trigonal Ho7Co6Sn23 (P-3m1, #164)
functional: r2SCAN
ε_2 at 3 eV excluding the intraband (Drude) term: 22
ε_2 at 5 eV excluding the intraband (Drude) term: 8.7

Tl3Au2Br7 (I4/mmm)
functional: r2SCAN+rVV10
ε_2 at 3 eV excluding the intraband (Drude) term: 1.7
ε_2 at 5 eV excluding the intraband (Drude) term: 7.2

orthorhombic ZrTa3 (Cmmm, #65)
functional: r2SCAN
ε_2 at 0.5 eV excluding the intraband (Drude) term: 118
ε_2 at 0.75 eV excluding the intraband (Drude) term: 55
ε_2 at 1 eV excluding the intraband (Drude) term: 31
ε_2 at 1.25 eV excluding the intraband (Drude) term: 19
ε_2 at 1.5 eV excluding the intraband (Drude) term: 11
ε_2 at 2 eV excluding the intraband (Drude) term: 6.9

tetragonal BaIn6Sn (P4/mmm, #123)
functional: r2SCAN
ε_2 at 3 eV excluding the intraband (Drude) term: 14
ε_2 at 5 eV excluding the intraband (Drude) term: 2.7

trigonal Mg2PtZn6 (P-3m1, #164)
functional: r2SCAN
ε_2 at 3 eV excluding the intraband (Drude) term: 9.9
ε_2 at 5 eV excluding the intraband (Drude) term: 3.8

hexagonal Sr2Pt3Zn (P63/mmc, #194)
functional: r2SCAN
ε_2 at 0.5 eV excluding the intraband (Drude) term: 53
ε_2 at 0.75 eV excluding the intraband (Drude) term: 55
ε_2 at 1 eV excluding the intraband (Drude) term: 28
ε_2 at 1.25 eV excluding the intraband (Drude) term: 18
ε_2 at 1.5 eV excluding the intraband (Drude) term: 17
ε_2 at 2 eV excluding the intraband (Drude) term: 18

trigonal Mg2RhGa6 (P-3m1, #164)
functional: r2SCAN
ε_2 at 0.5 eV excluding the intraband (Drude) term: 64
ε_2 at 0.75 eV excluding the intraband (Drude) term: 60
ε_2 at 1 eV excluding the intraband (Drude) term: 55
ε_2 at 1.25 eV excluding the intraband (Drude) term: 46
ε_2 at 1.5 eV excluding the intraband (Drude) term: 45
ε_2 at 2 eV excluding the intraband (Drude) term: 27

rhombohedral Ca4Pd2Pt (R-3m, #166)
functional: r2SCAN
ε_2 at 0.5 eV excluding the intraband (Drude) term: 42
ε_2 at 0.75 eV excluding the intraband (Drude) term: 61
ε_2 at 1 eV excluding the intraband (Drude) term: 34
ε_2 at 1.25 eV excluding the intraband (Drude) term: 17
ε_2 at 1.5 eV excluding the intraband (Drude) term: 17
ε_2 at 2 eV excluding the intraband (Drude) term: 15